The (110) surface of TaNi2 (I4/mmm) (6.7 Å film) was studied in PBEsol, where its density of states within about 0.2 eV of the Fermi level equals 0.659 states/eV per atom.
Within RPBE, Bi incorporated on the W sublattice (BiW) (site 1 of 2) in WN (P6_3/mmc) (dopant: Bi, 25%) is found to have a density of states within about 0.4 eV of the Fermi level of 0.383 states/eV per atom.